BaCaFeN₂ (No. 12) | hybrid DFT (HSE06) | calculated least direct gap 1.73 eV